DFT results

Within r2SCAN, WRe₃O (P3̄m1, #164) is found to have a formation energy of -0.54 eV/atom.